First-principles data

At the r2SCAN meta-GGA level, orthorhombic Ge2Sn3Si2C (space group Amm2, no. 38) (remark: doubtful: the cell and its end members may not have kept one structure) shows an energy of mixing from Ge2Si5C and Ge2Sn5C in the Amm2 structure of 147.2 meV/atom.

According to DFT (PBEsol), tetragonal CsInF2Cl2 (space group P4/mmm, no. 123) has a refractive index at 193 nm of 1.827, an extinction coefficient at 193 nm of 0.319, a long-wavelength refractive index (mean over directions) of 1.663 and a birefringence (extraordinary less ordinary index) of 0.115.

According to PBE0, rhombohedral ScAlN2 (space group R3m, no. 160) (pressure: 6 GPa) has a computed band gap of 4.92 eV.

At the PET-OMat-S (machine-learned potential) level, orthorhombic GaAlB2N4 (space group Amm2, no. 38) shows a volume of 8.4 Å³ per atom.

At the DFT (PBEsol) level, orthorhombic Mg2BeSTe2 (space group Imm2, no. 44) shows an energy of formation of -0.75 eV per atom.

According to DFT-LDA, triclinic NaZnCdAlSe3S (space group P1, no. 1) has a mean electron mass of 0.15 electron masses.

At the r2SCAN meta-GGA level, monoclinic CdSnGeO2Br2 (space group Cm, no. 8) shows a computed band gap of 2.44 eV.

According to DFT (PBEsol), orthorhombic ZnCd2S2Se (space group Imm2, no. 44) has a computed band gap of 0.90 eV.

At the DFT (PBEsol) level, HfSi3O8 (space group C2/m) shows a volume of 8.9 Å³ per atom.

According to r2SCAN meta-GGA, tetragonal Ba3NiO4 (space group I4/mmm, no. 139) has a volume of 17.3 Å³ per atom.

At the AM05 level, HfRuCoP2 (space group I-4m2) (remark: doubtful: it includes the strain energy of another functional's geometry) shows an energy of formation of -0.89 eV per atom.

According to OFR2, cubic PtAg3 (space group Pm-3m, no. 221) (pressure: 8 GPa) has a volume of 15.5 Å³ per atom.